Within GGA-PBEsol, Sr2CuAu3Sn4 (P1) is found to have a calculated VBM–CBM gap of 0.00 eV.

K4Ta3BiO12 (Im-3m) was studied in GW (G0W0 from PBE), where its calculated widest gap in the density of states around EF equals 2.317 eV and its calculated E_gap (HOMO-LUMO) equals 2.317 eV.

Mg4Pd5Au(110) (P4/mmm) (9.1 Å film) was studied in PET-OMat-S (machine-learned potential), where its surface energy γ equals 0.96 J/m^2.

Pt replacing Au (PtAu) in LaAuCu4 (F-43m) (1 in 4) was studied in WC (remark: doubtful: it includes the strain energy of another functional's geometry), where its ΔE_sub equals -0.18 eV.